Computed values

Compound & Symmetry & System & Functional & Result \\
\hline
HfZnGa$_2$ & P4/mmm, no. 123 & - & DFT (r2SCAN) & D(E) averaged from about 0.2 eV below to about 0.2 eV above E$_F$ 0.256 states/eV per atom; Fermi velocity averaged over the Fermi surface 8.757 10⁵ m/s; Drude plasma energy ħω_p averaged over directions 6.321 eV; intraband plasma energy for polarisation parallel to the basal plane 6.225 eV; c-axis Drude plasma frequency 6.507 eV; ρ × λ (directional average) 13.20 10⁻¹⁶ Ω m² \\
Ga2Al2P3Sb & R3m & - & hybrid DFT (HSE06) & computed E$_g$ (direct) 0.600 eV \\
MgZn$_2$S$_2$Te & Imm2, no. 44 & - & MVS & CBM effective mass 0.26 m0 \\
Ba$_2$InO$_3$F & P4/nmm, no. 129 & - & DFT (PBEsol) & lowest optical phonon frequency at Γ (imaginary shown as negative) 40.30 1/cm; one-third of the trace of the high-frequency dielectric tensor 3.958; static refractive index n(0) averaged over directions 1.989; signed birefringence (n$_ε$ − n$_ω$) -0.053 \\
SrIr$_2$B$_2$ & Fddd, no. 70 & - & DFT (PBEsol) & electron-phonon resistivity at 300 K 34.3 μΩ-cm \\
SnSi3 & R-3m & - & hybrid DFT (HSE06) & computed electronic band gap 0.64 eV \\
Ta2CuAl3 & R-3m & - & hybrid DFT (HSE06) & computed electronic band gap 0.00 eV \\
rock salt CaO & Fm$\bar{3}$m, no. 225 & shear strain of +3.6% between the [110] and [001] directions & DFT (r2SCAN) & ⟨d$_{NN}$⟩ 2.398 Å; d$_{min}$(O–first shell) 2.398 Å; longest O bond length in the first coordination shell 2.398 Å \\